Calculations on Hf/Ag(100), single adatom at a close-packed step with RPBE (remark: the same calculation in r2SCAN+rVV10 missed its lab check on barriers; the adatom is metastable, as it's lower once it enters or rearranges the surface; it may sink or react before it hops) yield an activation energy for adatom hopping along the foot of the step of 0.445 eV, a step-edge crossing barrier for a downward hop, referenced to the adatom at the upper edge of 1.052 eV and a step-down diffusion barrier via atomic exchange, relative to the upper-edge site of 0.096 eV.